Sc3NbSn2C2 in P3m1 by r²SCAN => electrons per atom (filled shells, Sn 5p) 2.8, band centre from the Fermi level (filled shells, Sn 5p) -2.87 eV, electrons per atom (filled shells, C 2p) 3.4, band centre from the Fermi level (filled shells, C 2p) -2.87 eV
Au5 Ba12 Pt2 in C2/m by r²SCAN => magnetisation 0.011 T, spin polarisation at Fermi level 1 %